DFT results

Calculations on the reaction Ir(hfac)(CO)2(g) + HCOOH(g) → Ir(s) + 2 CF3CHO(g) + 4 CO(g) + 1/2 H2(g) (hfac: hexafluoroacetylacetonate) with RPBE//rev-vdW-DF2 (remark: this method missed its lab check, putting depositions too far uphill) yield an electronic energy of reaction of 3.79 eV, a ΔrG at 200 °C, pi = 1 bar for every gas of -0.16 eV, a ΔrG at 300 °C, pi = 1 bar for every gas of -0.88 eV and a ΔrG at 400 °C, pi = 1 bar for every gas of -1.60 eV.

Calculations on the aqueous cleavage of the Si-O bond of Si(OSiH3)2(OH)-OH (a cluster model of SiO2) by H3PO4 with H3O⁺ (3 further explicit waters, etchant at 1 mol/L, its parts already together, associative path) with r²SCAN-D4/SMD//B3LYP-D4 (remark: this method missed its lab check) yield a free energy of activation ΔG_act (25 °C, max. rise from reactants or any prior minimum) of 73.6 kJ mol⁻¹ and a log10 of the Eyring rate constant per bond (s⁻¹) at 25 °C and 1 M preassociated etchant of -0.1.

With ωB97X-D3(BJ), we obtain for the transition state of the gas-phase protolysis Mo(CH2CHCH2)Cp(CO)2 + CH3CH(CH3)OH → Mo(CH3CH(CH3)O)Cp(CO)2 + CH3CHCH2 (singlet pathway) an absolute frequency of the imaginary mode of 1290 cm⁻¹ and a net Hirshfeld charge on the first reactant moiety of 0.04 e.

With harmonic transition-state theory on r²SCAN+rVV10//rev-vdW-DF2, we obtain for the (CH3)2NNH2* → CH3N(CH2)NH2* + H* step on Mo(110) with a PhCH3 precoverage of 1.1 nm⁻² (1.75 nm² of surface per periodic cell) (remark: the same calculation in rev-vdW-DF2 missed its lab check on clean surfaces' barriers; may be too fast, as any rise to the separated fragments isn't counted) a log10(k1/s⁻¹), forward step, T = 200 °C of 9.0, a log10(k1/s⁻¹), forward step, T = 300 °C of 9.7 and a log10(k1/s⁻¹), forward step, T = 400 °C of 10.1.

With hybrid DFT (HSE06), we obtain for interstitial Al in zinc-blende GaP in F-43m (charge +1) an Al self-force constant along the softest principal axis of 8.3 eV/Å², an intermediate principal value of the onsite force-constant tensor Φii of the aluminum atom of 8.3 eV/Å² and a maximum principal value of the onsite force-constant tensor Φii of the aluminum atom of 14.8 eV/Å².

Calculations on the reaction Zr* + 4 CH3OH(g) → Zr vacancy holding 4 H + Zr(OCH3)4(g) at a top Zr atom (originally bonded to 6 O) on bare m-ZrO2(-111) surface (simulation cell with a 1.33 nm² cross-section parallel to the surface) with HSE06-D3(BJ)//r²SCAN+rVV10 (remark: r2SCAN+rVV10 missed its lab check on which materials etch) yield a ΔE_rxn per atom removed (overall reaction) of -0.31 eV.

Calculations on Ni on Ti's site in anatase TiO2 in I41/amd (net spin 0 μB at charge 0 and 1 μB at charge -1) with HISS (remark: the same atoms are lower as another defect; such values missed their lab check) yield an emission bandwidth at 0 K for electron capture by a center of charge 0 of 0.65 eV.

With r²SCAN on HSE06 geometries, we obtain for a substitutional carbon impurity at the oxygen site adjacent to a substitutional carbon impurity at the oxygen site in beta-Ga2O3 in C2/m, No. 12 (charge +1, spin 1/2, on the O site with 3 Ga at a mean 1.91 Å and the O site with 3 Ga at a mean 1.91 Å, about Ci symmetry, nucleus: C with 1 C at 1.30 Å and 2 Ga at 1.97 to 2.13 Å, part of the defect and with the most spin, mean of 2 alike) a spin-up minus spin-down electron count in the atom's Voronoi cell of 0.226 electrons.